DFT results

At the r2SCAN+rVV10 level, an O atom (in C9H17N2O3Zr; bonded to 2 O) of the adsorbed product of the step O-Zr(C5H5)(NMe2)2* + O3 → O-Zr(C5H5)(NMe2)(NMeCH2-OOOH)* (earlier: ZrCp(NMe2)3 binds at O-H and loses NMe2 as HNMe2) on hydroxylated (-111) surface of monoclinic ZrO2 with 4.5 bridging OH groups per nm² (adsorbed at a surface density of 0.75 × 10¹⁴ per cm²) (remark: the product may have lower forms) shows a shortest bond length O-O of 1.40 Å, a longest bond length O-O of 1.49 Å and a height above the adsorbate-free surface's top heavy atom of 1.6 Å.